{"compound": "Ir1 N1 Zr3", "space_group": "Cmcm", "system": "substitutional Nb impurity at the Zr site (15-fold site), 1 in every 18 substituted", "method": "HSE06 hybrid DFT", "near-Fermi-level density of states (DOS, window half-width ≈ 0.4 eV) [states/eV per atom]": 0.370}